First-principles data

antimony selenide, two-dimensional structure, +1% uniaxial strain along a shortest lattice vector by PBEsol → theoretical lowest direct band-gap energy E$_{dir}$ 0.740 eV
monoclinic Sn$_{3}$CdO$_{4}$ in #12 by PBE0 → theoretical lowest direct band-gap energy E$_{dir}$ 2.648 eV
trigonal ordered Sn$_{0.5}$Si$_{0.5}$S$_{2}$ in #156 by HSE06 → theoretical lowest direct band-gap energy E$_{dir}$ 2.213 eV
WMoO6 in P21, -1.5% uniaxial strain along [010] by PBEsol (remark: doubtful) → theoretical lowest direct band-gap energy E$_{dir}$ 1.283 eV
cubic aluminum antimonide in #205 by WC (remark: doubtful: the gap is so narrow that the bands may be crossed or inverted) → theoretical lowest direct band-gap energy E$_{dir}$ 0.026 eV [experiment: AlSb (F-43m): smallest direct gap = 2.3 eV (300 K)]
cubic Tl$_{2}$MgZnH$_{6}$ in #225 by LDA → theoretical lowest direct band-gap energy E$_{dir}$ 0.662 eV
MgCd3Zn2O6 in Cm by PBEsol0 → theoretical lowest direct band-gap energy E$_{dir}$ 2.339 eV
hexagonal GeSi$_{2}$C$_{3}$ in #186, -2.4% biaxial strain in the (11-20) plane by PBE → theoretical lowest direct band-gap energy E$_{dir}$ 3.200 eV
AsSbSTe$_{2}$, two-dimensional structure, +0.8% biaxial strain in its plane by HSE06+D3(BJ) → theoretical lowest direct band-gap energy E$_{dir}$ 1.481 eV
zinc-blende CdSe in F-43m by LDA → theoretical lowest direct band-gap energy E$_{dir}$ 0.247 eV [experiment: band gap = 1.7 eV (sphalerite, 300 K, direct)]
orthorhombic ordered MoS$_{1.5}$Se$_{0.5}$ in #31, -1.5% biaxial strain in the (010) plane by HSE06@PBE → theoretical lowest direct band-gap energy E$_{dir}$ 1.550 eV
monoclinic ZnHfO$_{3}$ in #8 by HSE06 → theoretical lowest direct band-gap energy E$_{dir}$ 4.733 eV
tetragonal SrBaZr$_{2}$O$_{6}$ in #123, +1.5% uniaxial strain along [100], other dimensions held by r2SCAN → theoretical lowest direct band-gap energy E$_{dir}$ 4.026 eV
Na2HPO4 in P21 by HSE06@PBE → theoretical lowest direct band-gap energy E$_{dir}$ 6.900 eV
tetragonal HfSnO$_{4}$ in #115, at 20 GPa by LDA (VWN) → theoretical lowest direct band-gap energy E$_{dir}$ 2.303 eV
trigonal Mg$_{3}$SeTe$_{2}$ in #156 by PBE → theoretical lowest direct band-gap energy E$_{dir}$ 1.829 eV
HfPtS4 in P2/m by GW (G0W0 from LDA) (remark: doubtful: the step to a band edge, which was taken from another method's bands, may not hold here) → theoretical lowest direct band-gap energy E$_{dir}$ 1.512 eV
Pb2BiNbO6 in Amm2, -3% biaxial strain in the (010) plane by PBE → theoretical lowest direct band-gap energy E$_{dir}$ 2.079 eV
BiGaS3 in R3c, on the lattice of BiInS3 by PBE0@PBE → theoretical lowest direct band-gap energy E$_{dir}$ 2.054 eV
TiSi2O6 in C2, on the lattice of Si2GeO6 by PBE (remark: doubtful) → theoretical lowest direct band-gap energy E$_{dir}$ 4.383 eV
germanium telluride, two-dimensional structure by HSE06 → theoretical lowest direct band-gap energy E$_{dir}$ 0.991 eV
YH2Cl in P6/mmm by GW (G0W0 from PBE) → theoretical lowest direct band-gap energy E$_{dir}$ 2.584 eV
monoclinic RbKH$_{4}$N$_{2}$ in #6 by PBE+D3(BJ) → theoretical lowest direct band-gap energy E$_{dir}$ 2.398 eV
zinc-blende InP in F-43m by PBE0@PBE → theoretical lowest direct band-gap energy E$_{dir}$ 1.899 eV [experiment: band gap = 1.29 eV (zincblende, 300 K)]